1. amorphous In-Ga-Zn-O (In:Ga:Zn = 3:1:2), O vacancy (charge +1; the missing O was bonded to 2 In, 1 Ga and 1 Zn; nearest metals In at 1.7 Å, In at 1.9 Å, Ga at 2.2 Å, Zn at 3.0 Å and Ga at 3.4 Å): LAK on r2SCAN geometries (remark: not checked against measurements; a learned potential made the glass; it may ionize in a larger cell; this form is never the stable one in HSE06) standard deviation of the whole ESR pattern from In, Ga and H hyperfine splittings 328.0 mT, standard deviation of the whole ESR pattern from In, Ga and H hyperfine splittings (without the nucleus that adds most) 95.0 mT, participation ratio of the spin (as a share of a cell of about 170 atoms) 0.052
2. amorphous In-Ga oxide (In:Ga = 1:5), O vacancy holding one H (charge 0; as H on metal; the missing O was bonded to 3 Ga; nearest metals Ga at 1.8 Å, Ga at 2.0 Å, Ga at 2.7 Å, Ga at 3.1 Å and Ga at 3.4 Å): LAK on r2SCAN geometries (remark: not checked against measurements; a learned potential made the glass; this form is never the stable one in HSE06) standard deviation of the whole ESR pattern from In, Ga and H hyperfine splittings 119.6 mT, standard deviation of the whole ESR pattern from In, Ga and H hyperfine splittings (without the nucleus that adds most) 17.2 mT, participation ratio of the spin (as a share of a cell of about 180 atoms) 0.026
3. gallium zinc oxide (amorphous, 1 Ga per 5 Zn), O vacancy (charge +1; the missing O was bonded to 2 Ga and 1 Zn; nearest metals Ga at 1.6 Å, Zn at 2.0 Å, Ga at 2.9 Å, Zn at 3.0 Å and Ga at 3.4 Å): r²SCAN (remark: not checked against measurements; a learned potential made the glass; this form is never the stable one in HSE06) standard deviation of the whole ESR pattern from In, Ga and H hyperfine splittings 77.0 mT, standard deviation of the whole ESR pattern from In, Ga and H hyperfine splittings (without the nucleus that adds most) 0.5 mT, participation ratio of the spin (as a share of a cell of about 150 atoms) 0.044
4. indium gallium oxide (amorphous, 2 In per 1 Ga), O vacancy (charge +1; the missing O was bonded to 4 In; nearest metals In at 2.1 Å, In at 2.2 Å, In at 2.4 Å, In at 2.5 Å and Ga at 3.4 Å): r²SCAN (remark: not checked against measurements; a learned potential made the glass; it may ionize in a larger cell; this form is never the stable one in HSE06) standard deviation of the whole ESR pattern from In, Ga and H hyperfine splittings 179.1 mT, standard deviation of the whole ESR pattern from In, Ga and H hyperfine splittings (without the nucleus that adds most) 95.0 mT, participation ratio of the spin (as a share of a cell of about 180 atoms) 0.133
5. amorphous Ga2O3, O vacancy holding one H (charge 0; as H on metal; the missing O was bonded to 3 Ga; nearest metals Ga at 1.8 Å, Ga at 2.0 Å, Ga at 2.6 Å, Ga at 2.7 Å and Ga at 3.0 Å): r²SCAN (remark: not checked against measurements; a learned potential made the glass; it may ionize in a larger cell; this form is never the stable one in HSE06) standard deviation of the whole ESR pattern from In, Ga and H hyperfine splittings 110.9 mT, standard deviation of the whole ESR pattern from In, Ga and H hyperfine splittings (without the nucleus that adds most) 16.8 mT, participation ratio of the spin (as a share of a cell of about 180 atoms) 0.038
6. amorphous In-Ga-Zn-O (In:Ga:Zn = 2:3:1), O vacancy (charge +1; the missing O was bonded to 2 In and 2 Ga; nearest metals Ga at 1.8 Å, Ga at 2.1 Å, In at 2.2 Å, In at 2.5 Å and Zn at 3.3 Å): r²SCAN (remark: not checked against measurements; a learned potential made the glass; this form is never the stable one in HSE06) standard deviation of the whole ESR pattern from In, Ga and H hyperfine splittings 96.2 mT, standard deviation of the whole ESR pattern from In, Ga and H hyperfine splittings (without the nucleus that adds most) 32.0 mT, participation ratio of the spin (as a share of a cell of about 170 atoms) 0.042
7. indium gallium oxide (amorphous, 1 In per 2 Ga), O vacancy (charge +1; the missing O was bonded to 2 In and 1 Ga; nearest metals Ga at 1.7 Å, In at 2.0 Å, In at 2.3 Å, Ga at 3.4 Å and Ga at 3.4 Å): HSE06 on r2SCAN geometries (remark: not checked against measurements; a learned potential made the glass; this form is never the stable one in HSE06) standard deviation of the whole ESR pattern from In, Ga and H hyperfine splittings 149.9 mT, standard deviation of the whole ESR pattern from In, Ga and H hyperfine splittings (without the nucleus that adds most) 54.1 mT, participation ratio of the spin (as a share of a cell of about 180 atoms) 0.044
8. amorphous In-Ga-Zn-O (In:Ga:Zn = 1:3:6), O vacancy (charge +1; the missing O was bonded to 1 Ga and 3 Zn; nearest metals Zn at 1.7 Å, Zn at 1.7 Å, Zn at 2.5 Å, Ga at 2.8 Å and Zn at 3.1 Å): r²SCAN (remark: not checked against measurements; a learned potential made the glass; this form is never the stable one in HSE06) standard deviation of the whole ESR pattern from In, Ga and H hyperfine splittings 5.8 mT, standard deviation of the whole ESR pattern from In, Ga and H hyperfine splittings (without the nucleus that adds most) 4.7 mT, participation ratio of the spin (as a share of a cell of about 150 atoms) 0.055
9. amorphous In-Ga-Zn-O (In:Ga:Zn = 2:1:3), O vacancy (charge +1; the missing O was bonded to 2 In and 2 Zn; nearest metals Zn at 2.0 Å, In at 2.0 Å, In at 2.4 Å, Zn at 2.8 Å and In at 3.4 Å): HSE06 on r2SCAN geometries (remark: not checked against measurements; a learned potential made the glass; it may ionize in a larger cell; this form is never the stable one in HSE06) standard deviation of the whole ESR pattern from In, Ga and H hyperfine splittings 465.4 mT, standard deviation of the whole ESR pattern from In, Ga and H hyperfine splittings (without the nucleus that adds most) 20.1 mT, participation ratio of the spin (as a share of a cell of about 160 atoms) 0.037
10. amorphous In-Ga-Zn-O (In:Ga:Zn = 1:2:1), O vacancy (charge +1; the missing O was bonded to 1 In, 1 Ga and 1 Zn; nearest metals In at 1.9 Å, Zn at 2.0 Å, Ga at 2.6 Å, Ga at 3.7 Å and Ga at 3.9 Å): LAK on r2SCAN geometries (remark: not checked against measurements; a learned potential made the glass; this form is never the stable one in HSE06) standard deviation of the whole ESR pattern from In, Ga and H hyperfine splittings 597.7 mT, standard deviation of the whole ESR pattern from In, Ga and H hyperfine splittings (without the nucleus that adds most) 2.2 mT, participation ratio of the spin (as a share of a cell of about 170 atoms) 0.025
11. indium zinc oxide (amorphous, 2 In per 1 Zn), interstitial H (charge 0; as H on metal; nearest metals Zn at 1.7 Å, In at 2.1 Å, Zn at 3.0 Å, Zn at 3.3 Å and In at 3.4 Å): HSE06 on r2SCAN geometries (remark: not checked against measurements; a learned potential made the glass; the structure isn't a minimum in HSE06; this form is never the stable one in HSE06) standard deviation of the whole ESR pattern from In, Ga and H hyperfine splittings 33.5 mT, standard deviation of the whole ESR pattern from In, Ga and H hyperfine splittings (without the nucleus that adds most) 16.4 mT, participation ratio of the spin (as a share of a cell of about 170 atoms) 0.036
12. indium gallium oxide (amorphous, 1 In per 1 Ga), O vacancy (charge +1; the missing O was bonded to 2 In and 1 Ga; nearest metals In at 2.0 Å, Ga at 3.1 Å, In at 3.1 Å, Ga at 3.2 Å and Ga at 3.2 Å): r²SCAN (remark: not checked against measurements; a learned potential made the glass; this form is never the stable one in HSE06) standard deviation of the whole ESR pattern from In, Ga and H hyperfine splittings 784.3 mT, standard deviation of the whole ESR pattern from In, Ga and H hyperfine splittings (without the nucleus that adds most) 18.4 mT, participation ratio of the spin (as a share of a cell of about 180 atoms) 0.019
13. indium gallium oxide (amorphous, 3 In per 1 Ga), O vacancy (charge +1; the missing O was bonded to 3 In; nearest metals In at 2.1 Å, In at 2.3 Å, In at 2.4 Å, In at 2.8 Å and Ga at 3.7 Å): r²SCAN (remark: not checked against measurements; a learned potential made the glass; it may ionize in a larger cell; this form is never the stable one in HSE06) standard deviation of the whole ESR pattern from In, Ga and H hyperfine splittings 152.6 mT, standard deviation of the whole ESR pattern from In, Ga and H hyperfine splittings (without the nucleus that adds most) 84.8 mT, participation ratio of the spin (as a share of a cell of about 180 atoms) 0.097
14. amorphous Ga-Zn oxide (Ga:Zn = 1:2), O vacancy (charge +1; the missing O was bonded to 4 Zn; nearest metals Zn at 1.7 Å, Zn at 2.1 Å, Zn at 2.1 Å, Zn at 2.6 Å and Zn at 3.2 Å): LAK on r2SCAN geometries (remark: not checked against measurements; a learned potential made the glass; this form is never the stable one in HSE06) standard deviation of the whole ESR pattern from In, Ga and H hyperfine splittings 4.8 mT, standard deviation of the whole ESR pattern from In, Ga and H hyperfine splittings (without the nucleus that adds most) 1.7 mT, participation ratio of the spin (as a share of a cell of about 160 atoms) 0.067
15. indium zinc oxide (amorphous, 1 In per 2 Zn), O vacancy (charge +1; the missing O was bonded to 1 In and 2 Zn; nearest metals Zn at 1.9 Å, Zn at 1.9 Å, In at 2.1 Å, Zn at 3.3 Å and Zn at 3.4 Å): HSE06 on r2SCAN geometries (remark: not checked against measurements; a learned potential made the glass; this form is never the stable one in HSE06) standard deviation of the whole ESR pattern from In, Ga and H hyperfine splittings 75.5 mT, standard deviation of the whole ESR pattern from In, Ga and H hyperfine splittings (without the nucleus that adds most) 3.2 mT, participation ratio of the spin (as a share of a cell of about 160 atoms) 0.076
16. low-density non-crystalline InGaZnO4 (mass density 5.24 g/cm³), O vacancy (charge +1; the missing O was bonded to 2 Ga and 1 Zn; nearest metals Ga at 1.8 Å, Ga at 1.8 Å, Zn at 2.2 Å, Ga at 3.2 Å and In at 3.4 Å): HSE06 on r2SCAN geometries (remark: not checked against measurements; a learned potential made the glass; this form is never the stable one in HSE06) standard deviation of the whole ESR pattern from In, Ga and H hyperfine splittings 53.7 mT, standard deviation of the whole ESR pattern from In, Ga and H hyperfine splittings (without the nucleus that adds most) 20.4 mT, participation ratio of the spin (as a share of a cell of about 170 atoms) 0.045